Y3WO6(BO3) (P6_3)
functional: r2SCAN
Y root mean square displacement (1D RMSD) at 298 K: 0.068 Å
W root mean square displacement (1D RMSD) at 298 K: 0.058 Å
B root mean square displacement (1D RMSD) at 298 K: 0.072 Å
O root mean square displacement (1D RMSD) at 298 K: 0.084 Å

Rb2WBr6 (C2/m)
functional: r²SCAN+U+rVV10
Rb root mean square displacement (1D RMSD) at 298 K: 0.198 Å
W root mean square displacement (1D RMSD) at 298 K: 0.137 Å
Br root mean square displacement (1D RMSD) at 298 K: 0.182 Å

CaSn2F6 (C2/c)
functional: r2SCAN
Ca root mean square displacement (1D RMSD) at 298 K: 0.123 Å
Sn root mean square displacement (1D RMSD) at 298 K: 0.128 Å
F root mean square displacement (1D RMSD) at 298 K: 0.147 Å

SrV4O9 (P4/n)
functional: r²SCAN+U
Sr root mean square displacement (1D RMSD) at 298 K: 0.088 Å
V root mean square displacement (1D RMSD) at 298 K: 0.077 Å
O root mean square displacement (1D RMSD) at 298 K: 0.100 Å

Ba3Al2P4 (Pnma)
functional: r²SCAN+rVV10
Ba root mean square displacement (1D RMSD) at 298 K: 0.107 Å
Al root mean square displacement (1D RMSD) at 298 K: 0.092 Å
P root mean square displacement (1D RMSD) at 298 K: 0.098 Å

α-manganese dioxide
functional: r²SCAN+U
Mn root mean square displacement (1D RMSD) at 298 K: 0.057 Å
O root mean square displacement (1D RMSD) at 298 K: 0.069 Å

monoclinic SiP2O7 (P21/c)
functional: r2SCAN
Si root mean square displacement (1D RMSD) at 298 K: 0.059 Å
P root mean square displacement (1D RMSD) at 298 K: 0.056 Å
O root mean square displacement (1D RMSD) at 298 K: 0.080 Å

Rb2ScSi4O10F (I4/m)
functional: r2SCAN
Rb root mean square displacement (1D RMSD) at 298 K: 0.112 Å
Sc root mean square displacement (1D RMSD) at 298 K: 0.070 Å
Si root mean square displacement (1D RMSD) at 298 K: 0.072 Å
O root mean square displacement (1D RMSD) at 298 K: 0.109 Å
F root mean square displacement (1D RMSD) at 298 K: 0.124 Å